Simulation summary

1. Sn2SeS3, neutral S vacancy in a sheet, 36-atom cell: DFT (LDA) (remark: doubtful) E_vac − E_VBM 5.83 eV
2. BeCdSSe (space group R3m), (11-20) surface plane, 3.9 Å film: DFT (PBEsol) E_vac − E_VBM 6.29 eV
3. GeBi2Te4 (space group R-3m), freestanding sheet, 1 layer: DFT (LDA) E_vac − E_VBM 5.32 eV
4. MgSiSb2 (space group Pna21), (010) surface plane, 4.5 Å film: HSE06@PBE E_vac − E_VBM 5.39 eV
5. ordered Ge0.5Si0.5O2 (space group P21), (001) surface plane, 14.3 Å film: DFT (PBE) E_vac − E_VBM 8.07 eV
6. BeGeAs2 (space group R3m), (11-20) surface, 3.9 Å film: RPBE E_vac − E_VBM 5.27 eV
7. LiAlF4, film with its surfaces parallel to the (110) planes, about 9 Å thick, with Cl for the outermost F: DFT (r2SCAN) E_vac − E_VBM 8.55 eV
8. 3C-SiC (space group F-43m), (110) surface, 7.8 Å film, hydrogen-capped: HSE06@PBE E_vac − E_VBM 5.71 eV
9. Ba2Si (space group Fm-3m), (111) surface plane, 18.5 Å film: DFT (r2SCAN) E_vac − E_VBM 1.93 eV
10. ZrPtGe (space group F-43m), (110) surface, 4.3 Å film: WC E_vac − E_VBM 3.81 eV
11. Pb2SSe (space group P4/nmm), (100) surface, 6.4 Å film: HSE06@PBE E_vac − E_VBM 4.90 eV
12. Ga2SeS (space group P63mc), sheet, 2 layers: HSE06@PBE (remark: doubtful) E_vac − E_VBM 5.91 eV
13. NaInTe2 (space group I4/mcm), (101) surface, 10.8 Å film: PBEsol+D3(BJ) E_vac − E_VBM 4.81 eV
14. BiPO4 (space group Cmcm), (001) surface, 14.4 Å film: SCAN E_vac − E_VBM 7.54 eV
15. zinc-blende SiGe (space group F-43m), (110) surface, 11.8 Å film, hydrogen-capped: DFT (PBEsol) E_vac − E_VBM 4.43 eV
16. ordered CsBr0.5I0.5 (space group P4/mmm), (110) surface plane, 12.4 Å film: DFT (PBEsol) E_vac − E_VBM 5.13 eV
17. CaCd2As2 (space group P-3m1), (11-20) surface plane, 8.9 Å film: MS2 E_vac − E_VBM 4.36 eV
18. NaSi2N3 (space group Cmc21), (110) surface plane, 14.3 Å film: DFT (LDA) E_vac − E_VBM 4.74 eV
19. Sn3GeSe8 (space group P2/m), sheet, 2 layers: HSE06@PBE E_vac − E_VBM 6.29 eV
20. rock-salt MgSe, (001) surface plane, 13.6 Å film: DFT (r2SCAN) E_vac − E_VBM 5.55 eV
21. Sb2SeTe2 (space group Pm), freestanding sheet, 2 layers: HSE06@PBE (remark: doubtful) E_vac − E_VBM 5.04 eV
22. LiSiNO (space group Pca21), (100) surface, 10.4 Å film: rev-vdW-DF2 E_vac − E_VBM 6.20 eV
23. ordered InTe0.5Se0.5 (space group Cm), freestanding sheet, 1 layer: r2SCAN+D3(BJ) E_vac − E_VBM 5.89 eV
24. c-BP, (110) surface plane, 8.0 Å film: WC E_vac − E_VBM 5.52 eV